Within r2SCAN+rVV10, monoclinic ScPuI4 (P2/m) is found to have a normalized first moment of the occupied I 5p projected density of states about EF of -4.60 eV.
Within r2SCAN+rVV10, TiNb2Se4S2 (R3m) is found to have a normalized first moment of the occupied S 3p projected density of states about EF of -3.08 eV.
Within r2SCAN+rVV10, orthorhombic Ba5Ga2As6 (Pbam) is found to have a normalized first moment of the occupied As 4s projected density of states about EF of -10.16 eV, a number of electrons in occupied 4p states per As atom of 4.3 and a normalized first moment of the occupied As 4p projected density of states about EF of -2.00 eV.
orthorhombic BaYbCdP2 (Cmc21) was studied in r2SCAN+rVV10, where its normalized first moment of the occupied Cd 4d projected density of states about EF equals -9.67 eV, its number of electrons in occupied 3p states per P atom equals 4.4 and its normalized first moment of the occupied P 3p projected density of states about EF equals -2.92 eV.
Within r2SCAN+rVV10, La2YHfAs4 (P2/m) is found to have a normalized first moment of the occupied As 4s projected density of states about EF of -10.83 eV, a number of electrons in occupied 4p states per As atom of 3.8 and a normalized first moment of the occupied As 4p projected density of states about EF of -2.85 eV.
rhombohedral CdSnAsP (R3m) was studied in r2SCAN+rVV10, where its normalized first moment of the occupied As 4s projected density of states about EF equals -11.31 eV, its number of electrons in occupied 4p states per As atom equals 3.7, its normalized first moment of the occupied As 4p projected density of states about EF equals -3.32 eV, its number of electrons in occupied 3p states per P atom equals 4.3 and its normalized first moment of the occupied P 3p projected density of states about EF equals -2.57 eV.
rhombohedral Bi3MnSe6 (R3) was studied in r2SCAN+rVV10, where its normalized first moment of the occupied Se 4p projected density of states about EF equals -2.51 eV.
Within r2SCAN+rVV10, monoclinic VTeSe4 (C2/m) is found to have a normalized first moment of the occupied Se 4p projected density of states about EF of -2.81 eV.
Within r2SCAN meta-GGA, rhombohedral Y8CAs4S3 (R-3m) is found to have a normalized first moment of the occupied As 4p projected density of states about EF of -2.91 eV, a number of electrons in occupied 3p states per S atom of 4.7 and a normalized first moment of the occupied S 3p projected density of states about EF of -5.12 eV.
U6Fe16Si7C (Fm-3m) was studied in r2SCAN meta-GGA, where its normalized first moment of the occupied Si 3p projected density of states about EF equals -3.77 eV, its number of electrons in occupied 2p states per C atom equals 2.9 and its normalized first moment of the occupied C 2p projected density of states about EF equals -2.53 eV.
Within r2SCAN+rVV10, cubic Fr2TlAuCl6 (Fm-3m) is found to have a normalized first moment of the occupied Cl 3p projected density of states about EF of -2.81 eV.
monoclinic La6Bi3TeSe2 (C2/m) was studied in r2SCAN+rVV10, where its normalized first moment of the occupied Bi 6p projected density of states about EF equals -2.27 eV, its number of electrons in occupied 5s states per Te atom equals 1.6, its normalized first moment of the occupied Te 5s projected density of states about EF equals -12.16 eV, its number of electrons in occupied 5p states per Te atom equals 4.4, its normalized first moment of the occupied Te 5p projected density of states about EF equals -3.96 eV and its number of electrons in occupied 4p states per Se atom equals 4.5.
InV4Te8 (F-43m) was studied in r2SCAN+rVV10, where its normalized first moment of the occupied Te 5s projected density of states about EF equals -11.21 eV, its number of electrons in occupied 5p states per Te atom equals 4.4 and its normalized first moment of the occupied Te 5p projected density of states about EF equals -2.83 eV.
Within r2SCAN+rVV10, orthorhombic La3Bi2Sb (Immm) is found to have a normalized first moment of the occupied Bi 6p projected density of states about EF of -1.63 eV, a number of electrons in occupied 5s states per Sb atom of 1.5, a normalized first moment of the occupied Sb 5s projected density of states about EF of -8.57 eV, a number of electrons in occupied 5p states per Sb atom of 3.8 and a normalized first moment of the occupied Sb 5p projected density of states about EF of -1.76 eV.
monoclinic La6Bi2Sb3Te (C2/m) was studied in r2SCAN+rVV10, where its normalized first moment of the occupied Te 5s projected density of states about EF equals -11.89 eV, its number of electrons in occupied 5p states per Te atom equals 4.5 and its normalized first moment of the occupied Te 5p projected density of states about EF equals -3.64 eV.
Within r2SCAN+rVV10, orthorhombic Sr3SnBi3 (Pnma) is found to have a normalized first moment of the occupied Bi 6p projected density of states about EF of -2.20 eV.